When ScTiB4 (P6/mmm) is calculated with r2SCAN, the ω_p is 5.33 eV, the v_F,rms is 6.44 ×10⁵ m/s, the product of electrical resistivity ρ and carrier mean free path λ is 11.3 ×10⁻¹⁶ Ω m², the plasma frequency along the direction where it is lowest is 5.15 eV, the largest principal plasma frequency is 5.42 eV and the best-axis ρλ is 10.9 ×10⁻¹⁶ Ω m².
We ran r²SCAN shifted to the HSE06 gap on AgNa3S2 (Ibam, no. 72) and found that its long-wavelength limit of the optical refractive index n_∞ is 1.98, its electronic dielectric constant is 3.92, its RI at 589 nm is 2.07, its long-wavelength refractive-index anisotropy is 0.058, its Δn(589 nm) is 0.060 and its Abbe coefficient is 15.
When MgCr3S6O24 (R3, no. 146) is calculated with r²SCAN+U, the average volume per atom is 12.5 A^3/atom.
We ran r²SCAN+rVV10 on C3H2K2O5 (P21/c, no. 14) and found that its bulk elastic modulus is 30 GPa.
When Cu2MgSnSe4 (Pmn21) is calculated with r2SCAN, the closest Cu–Se contact distance is 2.41 Å, the closest Sn–Se contact distance is 2.57 Å and the closest Mg–Se contact distance is 2.58 Å.
When NpFe2CaO6 (P1, no. 1) is calculated with r²SCAN+U, the avg. Bader charge (Ca) is 1.61 e, the avg. Bader charge (Fe) is 1.49 e, the avg. Bader charge (Np) is 2.78 e and the avg. Bader charge (O) is -1.23 e.
When NbCoRu (C2/m) is calculated with r2SCAN, the niobium 4d occupation number per atom is 4.2, the centroid of the occupied Nb 4d PDOS (E_F = 0) is -2.96 eV, the cobalt 3d occupation number per atom is 7.7, the centroid of the occupied Co 3d PDOS (E_F = 0) is -2.27 eV, the ruthenium 4d occupation number per atom is 7.3 and the centroid of the occupied Ru 4d PDOS (E_F = 0) is -2.89 eV.
We ran r2SCAN on Sc3Zn3Ga2 (Cmcm) and found that its average volume per atom is 18.0 A^3/atom.
We ran r2SCAN on BeK4F6 (Cc, no. 9) and found that its distance to the convex hull is 56 meV per atom, its E_coh is 4.26 eV/atom and its calculated density is 2.57 g/cm3.
When Sn2CaRb3Cl9 (P-3m1, no. 164) is calculated with r²SCAN+rVV10, the rubidium 4p occupation number per atom is 6.0, the normalized first moment of the occupied Rb 4p projected density of states about the VBM is -11.35 eV, the tin 5s occupation number per atom is 1.9, the normalized first moment of the occupied Sn 5s projected density of states about the VBM is -5.11 eV, the tin 5p occupation number per atom is 1.4 and the chlorine 3p occupation number per atom is 5.6.
When Co2Ca4BaN4 (P4/ncc, no. 130) is calculated with r2SCAN, the electron effective mass for density of states calculations is 2.6 m_0, the N_C (300 K) is 1.1e+20 per cm³, the gap to the next-higher conduction band in the same spin channel is 0.00 eV, the hole effective mass m_h* is 32 m_0, the m*_DOS,h is 14 m_0 and the N_V (300 K) is 1.3e+21 per cm³.
When ZnK2Rb2Sb2 (R-3m, no. 166) is calculated with r²SCAN+rVV10, the antimony 5s occupation number per atom is 1.8, the normalized first moment of the occupied Sb 5s projected density of states about the VBM is -7.94 eV, the antimony 5p occupation number per atom is 4.7 and the normalized first moment of the occupied Sb 5p projected density of states about the VBM is -0.74 eV.